Simulation summary

1. HfTa3Nb2Au2 in I4mm: RPA@r2SCAN ΔE_mix vs. P4/mmm Ta₂NbAu and P4/mmm Hf₂NbAu -1.838 meV per atom
2. HfTaNbAu in I4/mmm, no. 139: DFT-LDA (remark: doubtful: it includes the strain energy of another functional's geometry) ΔE_mix vs. P4/mmm Ta₂NbAu and P4/mmm Hf₂NbAu -11.23 meV per atom